Calculated properties

NaTl₃Th₂Te₆ (C2/m); r2SCAN+rVV10; frequency of the lowest Γ-point optical mode: 35 1/cm; wavenumber of the highest vibrational mode at the Brillouin zone center with TO–LO splitting: 165 1/cm